Calculated properties

ωB97X-D3(BJ) run on intermediate of the gas-phase reaction SiCl(CH3)3 + Si(NH2)(OSiH3)3 → Si(CH3)3(NHSi(OSiH3)3) + HCl, singlet, whose only reacting bonds are the old H-N and the new Si-N; second reactant: a molecular model of an amino group on oxide; surface modeled: silicon oxynitride finished: Si-Cl bond length (bond that breaks during the reaction) = 3.89 Å, Mayer bond order for the silicon–chlorine bond that undergoes cleavage in the reaction = 0.03, H-N bond length (bond that breaks during the reaction) = 1.11 Å, Mayer bond order for the hydrogen–nitrogen bond that undergoes cleavage in the reaction = 0.66, d(Si–N) for the bond formed by the reaction = 1.83 Å, Si–N Mayer BO (bond made in the reaction) = 0.85
DD-RSH-CAM run on 4H-SiC, iodine incorporated on the carbon sublattice, on the 2b site with 4 Si neighbours at a mean 1.88 Å finished: (+3/+2) CTL above the VBM = 1.86 eV, (+3/+2) CTL below the CBM = 1.48 eV, (0/−1) CTL above the VBM = 2.89 eV, (0/−1) CTL below the CBM = 0.45 eV